Calculations on the Ta$_{i}$ defect in cubic cadmium(II) sulfide in F$\bar{4}$3m, cubic with r2SCAN with HSE06 band edges (remark: a lower state may be missing; spin-orbit coupling matters here, and is left out; less sure for a partly filled d or f shell; an unsure finite-size correction; a charge may not be stable) yield a (4+/3+) defect level above the top of the valence band of 1.03 eV, a (4+/3+) defect level below the bottom of the conduction band of 1.08 eV, a (3+/2+) defect level above the top of the valence band of 1.19 eV and a (3+/2+) defect level below the bottom of the conduction band of 0.92 eV. Calculations on the Cr$_{i}$ defect in polar orthorhombic hafnium dioxide in Pca2$_{1}$, orthorhombic with DD-RSH-CAM (remark: a lower state may be missing; less sure for a partly filled d or f shell; this method missed its lab check) yield a (4+/3+) defect level above the top of the valence band of 0.88 eV, a (4+/3+) defect level below the bottom of the conduction band of 6.22 eV, a (3+/2+) defect level above the top of the valence band of 4.57 eV, a (3+/2+) defect level below the bottom of the conduction band of 2.53 eV, a (2+/+) defect level above the top of the valence band of 5.35 eV and a (2+/+) defect level below the bottom of the conduction band of 1.75 eV. With DFT-r2SCAN, we obtain for interstitial N in beta-Ga2O3 in C2/m (net spin 1 μB at charge +2 and 2 μB at charge +1, in a metastable form at charge +2) (remark: this method missed its lab check) a (2+/+) defect level above the top of the valence band of 0.63 eV and a (2+/+) defect level below the bottom of the conduction band of 2.40 eV. Calculations on tellurium atom replacing sulfur in a free-standing 1T-PtS$_{2}$ monolayer with DFT-HSE06 (remark: such values missed their lab check) yield a (+/0) defect level above the top of the valence band of -0.16 eV, a (+/0) defect level below the bottom of the conduction band of 2.85 eV and a defect level ε(+1/0) with respect to the vacuum level of -7.18 eV. Calculations on interstitial Mo inside the layer in free-standing monolayer 2H-MoS2 with dielectric-dependent range-separated hybrid r2SCAN (remark: the same atoms are lower as another defect; such values missed their lab check) yield a (+/0) defect level above the top of the valence band of 0.70 eV, a (+/0) defect level below the bottom of the conduction band of 2.05 eV, a defect level ε(+1/0) with respect to the vacuum level of -5.96 eV, a (0/-) defect level above the top of the valence band of 2.51 eV, a (0/-) defect level below the bottom of the conduction band of 0.24 eV and a defect level ε(0/-1) with respect to the vacuum level of -4.15 eV. With DD-r2SCAN, we obtain for the Vac$_{O}$-Hf$_{In}$ complex in monoclinic indium gallium zinc oxide (InGaZnO$_{4}$) in P2/m, monoclinic (In and O sites in an ordered cation arrangement, the In site with 6 O neighbours (mean distance 2.19 Å), the O site with 3 In + 1 Zn (mean distance 2.12 Å), net moment of 1 μB in charge state +2 and 0 μB in charge state +1, taking the metastable configuration of charge state +2) (remark: one charge is never the lowest (negative U); the pair isn't bound at some charges) a (2+/+) defect level above the top of the valence band of 2.89 eV and a (2+/+) defect level below the bottom of the conduction band of 1.19 eV. With DFT-HSE06, we obtain for the Cu$_{i}$-C$_{Si}$ complex in elemental silicon-I (μ$_{tot}$(q = +1) = 0 μB, μ$_{tot}$(q = 0) = 1 μB) (remark: one charge is never the lowest (negative U); the pair isn't bound at some charges) a (+/0) defect level above the top of the valence band of 1.01 eV and a (+/0) defect level below the bottom of the conduction band of 0.13 eV. With r2SCAN+rVV10 + SOC, we obtain for Sb_Se defect in a free-standing 2H-WSe$_{2}$ monolayer (remark: such values missed their lab check) a (0/-) defect level above the top of the valence band of 0.41 eV, a (0/-) defect level below the bottom of the conduction band of 1.00 eV and a defect level ε(0/-1) with respect to the vacuum level of -4.68 eV. Calculations on the As$_{Hf}$ defect in monoclinic ordered Hf$_{0.5}$Zr$_{0.5}$O$_{2}$ in P2$_{1}$, monoclinic (ordered alloy) with DFT-HSE06 (remark: the host's gap may be too narrow; this method missed its lab check) yield a (+/-) defect level above the top of the valence band of 2.56 eV and a (+/-) defect level below the bottom of the conduction band of 3.19 eV. With r2SCAN with HSE06 band edges, we obtain for the C$_{Y}$ defect in trigonal yttrium oxide fluoride (remark: an unsure finite-size correction; a charge may not be stable; the host's gap may be too narrow; this method missed its lab check) a (2-/3-) defect level above the top of the valence band of 5.16 eV and a (2-/3-) defect level below the bottom of the conduction band of 1.48 eV. With DD-r2SCAN, we obtain for Si on Al's site next to a vacancy of O in α-Al2O3 in R-3c (in its lowest form at each charge) (remark: not checked against measurements) a (+/-) defect level above the top of the valence band of 7.60 eV, a pressure coefficient of the (+1/-1) transition level relative to the valence band maximum of 32 meV/GPa and a shift per unit pressure of the (+1/-1) trap depth measured from the conduction band edge, E$_{C}$ − E$_{T}$ of 18 meV/GPa. With DD-RSH-CAM, we obtain for the Au$_{Si}$ defect in orthorhombic disilicon dinitride oxide (Si$_{2}$ON$_{2}$) in Cmc2$_{1}$, orthorhombic (remark: spin-orbit coupling matters here, and is left out; less sure for a partly filled d or f shell; an unsure finite-size correction; the host's gap may be too wide) a (3-/5-) defect level above the top of the valence band of 7.09 eV and a (3-/5-) defect level below the bottom of the conduction band of 1.02 eV. With DFT-HSE06, we obtain for the Ag$_{Si}$ defect in 4H-carborundum (h configuration on the Si sublattice, M(q = -2) = 1 μ_B, M(q = -3) = 0 μ_B, with the q = -3 state metastable) a (2-/3-) defect level above the top of the valence band of 2.52 eV and a (2-/3-) defect level below the bottom of the conduction band of 0.62 eV. With DD-RSH-CAM, we obtain for the Al$_{i}$ defect in monoclinic arsenic(III) selenide (remark: a lower state may be missing; this method missed its lab check) a (3+/+) defect level above the top of the valence band of 0.79 eV and a (3+/+) defect level below the bottom of the conduction band of 1.40 eV. Calculations on Ba on Mg's site in MgAl2O4 spinel in Fd-3m with DD-RSH-CAM (remark: a charge may not be stable; the carriers may be the host's own; the host's gap may be too wide) yield a (3+/2+) defect level above the top of the valence band of 1.16 eV and a (3+/2+) defect level below the bottom of the conduction band of 8.08 eV. With G₀W₀@r2SCAN + r2SCAN relaxation energies, we obtain for the B$_{Si}$ defect in β-trisilicon tetranitride in P6$_{3}$/m, hexagonal (remark: the host's gap may be too narrow; not converged with the cell's size; not checked against measurements) a (0/-) defect level above the top of the valence band of 0.91 eV.